Cl6 In2 K1 Y1 (space group #146), point defect Cd(In) (site 2 of 2), 1 of 6 replaced by PBEsol → cell spin magnetic moment 1 μ_B, maximum site-projected spin moment 0.423 μ_B
Ca1 F6 Mn1 (space group #225), point defect Fe(Mn), 1 of 4 replaced by r2SCAN → cell spin magnetic moment 13 μ_B, maximum site-projected spin moment 3.493 μ_B
wurtzite-derived Mg2PN3, point defect Nb(Mg), 1 of 12 replaced by LDA → cell spin magnetic moment 3 μ_B, maximum site-projected spin moment 1.646 μ_B
platinum(II) sulfide (space group #84), point defect Co(Pt) (site 3 of 3), doped with 6.25% cobalt by r2SCAN → cell spin magnetic moment 1 μ_B, maximum site-projected spin moment 1.123 μ_B